{"compound": "K₃Pb₂USe₆", "space_group": "C2/m", "method": "r²SCAN+rVV10", "d_NN(U–Se) [Å]": 2.78, "d_NN(Pb–Se) [Å]": 3.06, "d_NN(K–Se) [Å]": 3.23}
{"compound": "ScMg₁₄In", "space_group": "P4/mmm", "method": "r²SCAN", "d_NN(Sc–Mg) [Å]": 3.15, "minimum Mg–Mg interatomic distance [Å]": 3.16, "d_NN(Mg–In) [Å]": 3.18}
{"compound": "Sc₂Rh₃Zn", "space_group": "P-3m1", "method": "r²SCAN", "d_NN(Sc–Rh) [Å]": 2.61, "d_NN(Rh–Zn) [Å]": 2.68}
{"compound": "Mg2ZrIr3", "space_group": "Cmmm", "method": "r²SCAN", "d_NN(Mg–Ir) [Å]": 2.70, "d_NN(Zr–Ir) [Å]": 2.71}
{"compound": "HfTaCo", "space_group": "Fmmm", "method": "r²SCAN", "minimum Co–Co interatomic distance [Å]": 2.59, "d_NN(Ta–Co) [Å]": 2.61, "d_NN(Hf–Co) [Å]": 2.66}
{"compound": "Fe₇B₃", "space_group": "P6₃mc", "method": "r²SCAN", "d_NN(Fe–B) [Å]": 2.05}
{"compound": "Rb₂USb₂Se₆", "space_group": "C2/m", "method": "r²SCAN+rVV10", "d_NN(U–Se) [Å]": 2.83, "d_NN(Sb–Se) [Å]": 2.86, "d_NN(Rb–Se) [Å]": 3.42}
{"compound": "NiB₂S₄O₁₆", "space_group": "C2/c", "method": "r²SCAN+U", "d_NN(S–O) [Å]": 1.42, "d_NN(B–O) [Å]": 1.45, "d_NN(Ni–O) [Å]": 2.02}
{"compound": "La₂YScS₆", "space_group": "P2₁/c", "method": "r²SCAN", "d_NN(Sc–S) [Å]": 2.55, "d_NN(Y–S) [Å]": 2.69, "d_NN(La–S) [Å]": 2.88}
{"compound": "Ba3Fe2HfO8", "space_group": "P-3m1", "method": "r²SCAN+U", "d_NN(Fe–O) [Å]": 1.79, "d_NN(Hf–O) [Å]": 2.08, "d_NN(Ba–O) [Å]": 2.42}
{"compound": "InZr₃S₆", "space_group": "P2₁/m", "method": "r²SCAN", "d_NN(Zr–S) [Å]": 2.52, "d_NN(In–S) [Å]": 2.93}
{"compound": "Ca₂Mg₂Ni₁₅", "space_group": "R-3m", "method": "r²SCAN", "minimum Ni–Ni interatomic distance [Å]": 2.38, "d_NN(Mg–Ni) [Å]": 2.53, "d_NN(Ca–Ni) [Å]": 2.92}
{"compound": "Fe3VSb2(PO4)6", "space_group": "P1", "method": "r²SCAN+U", "d_NN(P–O) [Å]": 1.50, "d_NN(Fe–O) [Å]": 1.88, "d_NN(V–O) [Å]": 1.98, "d_NN(Sb–O) [Å]": 2.06}
{"compound": "Na₃LiMo₂O₈·6H₂O", "space_group": "R3c", "method": "r²SCAN", "d_NN(O–H) [Å]": 0.97, "d_NN(Mo–O) [Å]": 1.74, "d_NN(Li–O) [Å]": 1.89, "d_NN(Na–O) [Å]": 2.38}
{"compound": "YPdGe", "space_group": "Imm2", "method": "r²SCAN", "d_NN(Pd–Ge) [Å]": 2.54, "d_NN(Y–Pd) [Å]": 2.96, "d_NN(Y–Ge) [Å]": 3.00}
{"compound": "BaSrRhO4", "space_group": "I4mm", "method": "r²SCAN", "d_NN(Rh–O) [Å]": 1.97, "d_NN(Ba–O) [Å]": 2.55, "d_NN(Sr–O) [Å]": 2.57}